Calculated properties

Task: estimate the HSE06 result for Pt_Ga in wurtzite gallium nitride (charge -1, spin 1, about C3v symmetry, nucleus: N with 3 Ga at 1.90 Å and 1 Pt at 2.09 Å, 2.09 Å from the atom with the most spin).
Answer: ¹⁴N A-tensor eigenvalue of smallest magnitude 1.37 MHz, nitrogen-14 hyperfine interaction tensor eigenvalue with the middle absolute value 1.37 MHz, principal ¹⁴N hyperfine coupling constant of largest magnitude -3.60 MHz and core-polarization contribution to the ¹⁴N isotropic hyperfine coupling constant -1.27 MHz

Task: estimate the HSE06 result for N on B's site next to N on B's site in h-BN (P63/mmc) (at the measured lattice, charge -1, spin 1/2, about C1 symmetry, nucleus: N with 2 B at 1.42 to 1.44 Å and 1 N at 1.46 Å, 4.13 Å from the atom with the most spin) (remark: a lower, rearranged state exists).
Answer: ¹⁴N A-tensor eigenvalue of smallest magnitude 7.88 MHz, nitrogen-14 hyperfine interaction tensor eigenvalue with the middle absolute value 7.96 MHz, principal ¹⁴N hyperfine coupling constant of largest magnitude 10.2 MHz and core-polarization contribution to the ¹⁴N isotropic hyperfine coupling constant -0.56 MHz

Task: estimate the HSE06 result for a nearest-neighbor C_N–Hf_Al pair in wurtzite aluminum nitride (P63mc, #186) (charge +1, spin 1/2, about C3v symmetry, nucleus: N with 4 Al at 1.89 to 1.90 Å, 2.94 Å from the atom with the most spin, mean of 3 alike).
Answer: ¹⁴N A-tensor eigenvalue of smallest magnitude 2.07 MHz, nitrogen-14 hyperfine interaction tensor eigenvalue with the middle absolute value 2.13 MHz, principal ¹⁴N hyperfine coupling constant of largest magnitude 11.2 MHz and core-polarization contribution to the ¹⁴N isotropic hyperfine coupling constant -2.87 MHz